densified a-SiO2, reaction Si-O + H2 → Si-H + H-O of one molecule with one Si-O bond, at one 1.65 Å bond picked for a low transition state, with the attacked Si bonded to 4 O, and the leaving O to 2 Si at an angle of 124° to the bond
functional: PBE0-D3(BJ) on r²SCAN+rVV10 geometries
remark: the same calculation in r2SCAN+rVV10 missed its lab check on reaction energies; the glass is a bond-switching model
energy change on reaction, starting from the free gas and the gas-free glass (negative when favoured): 0.23 eV

HfO2 [Pca21], C on O's site next to Y on Hf's site, charge 0, spin 1/2, on the O site with 4 Hf at a mean 2.18 Å, about C1 symmetry, nucleus: Hf with 6 O at 2.06 to 2.24 Å and 1 C at 2.38 Å, 2.38 Å from the atom with the most spin
functional: hybrid DFT (HSE06)
remark: the electron may be partly the host's own; the isotropic part lacks core polarization
A_iso(¹⁷⁷Hf): 71.9 MHz
dipolar ¹⁷⁷Hf hyperfine coupling constant T (A∥ = a_iso + 2T): 7.05 MHz